DFT results

1. Mg2CoMn3O8 (C2/m): r2SCAN formation energy -2.19 eV per atom